Within r2SCAN, SrAs in Immm, #71 is found to have a lattice constant a of 4.655 Å, a lattice constant b of 6.803 Å, a lattice constant c of 8.279 Å, a density of 4.118 g/cm³, a mean distance to the nearest neighbour of 2.821 Å and a shortest distance between two atoms of 2.491 Å.